Compound; Symmetry; Case; Method; Remark; Result
cubic titanium(IV) carbide; No. 225; P_i defect, lowest-energy site, kick-out configuration with P on the C site, P coordinated by 1 C and 6 Ti, host C displaced from lattice sites, P referenced to P2 gas; r²SCAN; "not checked against measurements; the lowest interstitial has a host atom off its site, which may take a high barrier to reach; in the undisturbed crystal it would dissolve less, bind to vacancies more strongly and perhaps move faster"; "heat of solution without zero-point correction 3.24 eV; heat of solution with zero-point correction 3.30 eV"
ZnSe (F-43m) with Br on 3.12% of the Se sites (6.9×10²⁰ cm⁻³); -; periodic array of neutral dopants, at the undoped r2SCAN lattice, no spin-orbit coupling; HSE06 on r2SCAN geometries; "not checked against measurements; the sampled k-points may miss some valleys"; Fermi energy above the conduction band edge for jellium doping of the pure host to the same electron density 1.217 eV
a-In–Ga–Zn–O with cation ratio In:Ga:Zn = 1:4:1; -; "H atom (neighbours Ga at 1.55 Å (which has 3 O); nearest O at 2.46 and 2.50 Å) at an O vacancy with one H 2.5 Å away (charge +1; as H on metal; the missing O was bonded to 3 Ga; the metals nearest to the vacant site are Ga at 1.8 Å, Ga at 2.2 Å, Ga at 2.3 Å, Zn at 2.8 Å and Ga at 3.1 Å)"; LAK on r2SCAN geometries; "such values missed their lab check, which had only other elements; a learned potential made the glass"; "²H C_Q 0.088 MHz; EFG asymmetry parameter η 0.08"
Sr- and Ta-codoped o-Hf0.5Zr0.5O2 (Pca2₁), Sr at 6.25% and Ta at 12.5% of the cation sublattice; -; unstressed, one Hf13Zr13Ta4Sr2O64 special quasi-random structure, single-domain, long axis labelled 1, positive 3 along the polarization relative to the fluorite parent phase; r2SCAN+rVV10; not checked against measurements; "piezoelectric stress constant e33 -1.23 C/m2; piezoelectric stress constant e31 -1.98 C/m2; piezoelectric stress constant e32 -1.92 C/m2; piezoelectric stress constant e15 -0.16 C/m2; piezoelectric stress constant e24 0.91 C/m2"
fluorinated monoclinic HfO2(-111) surface at a F coverage of 18.3 nm⁻²; -; "ligand transfer F* + TiCl4 → Cl* + TiFCl3, which hands Cl to a top Hf atom (originally bonded to 5 F and 3 O; already with 2 Cl in place of as many F; already 2.8 Å from its original site), surface unit cell of 1.31 nm²"; transition-state theory on ωB97M-V//r2SCAN+rVV10; "r2SCAN+rVV10 missed its lab check on barriers; a higher saddle may lie on the way; a lower path may exist; the barrier may be largely the molecule's release from another site; the starting surface has a lower form; the surface is metastable, as it has a lower form"; "log10 of the rate of passing over the activation barrier in s⁻¹ per available site, gas reactant at 1 Torr, 250 °C -4.0; log10 of the rate of passing over the activation barrier in s⁻¹ per available site, gas reactant at 1 Torr, 350 °C -3.4"
elementary step Si2Cl6* → 2 SiCl3* on a NiSi2(111) slab with Si termination and 5.2 CH2CHCH2/nm² precoverage; -; 1.15 nm² surface supercell; rev-vdW-DF2; "the layer has a lower arrangement that the search missed; the barrier may be too high, as the path starts above the reactants' lowest state; the surface itself rearranges; the layer rearranges into a higher form than its reference, and a lower one may exist; the search may have missed a lower arrangement of the layer; the barrier may be too low, as DFT didn't follow the whole path"; "length of the breaking Si-Si bond at the TS 3.00 Å; imaginary frequency of the transition state (magnitude, rigid slab) 193 cm-1; Q_ads^TS (Bader, net) -0.57 e; ZPE correction to Ea,fwd -0.04 eV"
wurtzite ZnO; P63mc; Cu on Zn's site next to a vacancy of Zn, net spin 2 μB at charge -1 and 1 μB at charge -2, in a metastable form at charge -1; HISS; such barriers missed their lab check, and real ones can be far lower; "electron capture barrier Eb (classical, CCD, initial charge state q = -1) 0.17 eV; electron capture barrier from Marcus theory (initial charge state -1) 0.29 eV; activation barrier for capture of a hole at charge -2, Marcus model 0.08 eV"
a-SiOₓ (x = 1.75, Si40O70 model); -; reaction Si-Si + NH3 → Si-NH2 + H-Si of one molecule with one Si-Si bond, single reaction site chosen for low ETS, 2.37 Å bond, first shell of attacked Si: 2 O and 2 Si, of leaving Si: 3 O and 1 Si, θ at the leaving atom = 103°, 112° and 117° relative to the bond; PBE0-D3(BJ) on r2SCAN+rVV10 geometries; "not checked against measurements; the glass is a bond-switching model"; insertion energy of the intact molecule from the gas phase to a site beside the bond in the empty glass -0.45 eV